Pd₅InP [P4/mmm, No. 123] was studied in r2SCAN, where its −ΔE for reaction with S(s) equals 0.46 eV per atom.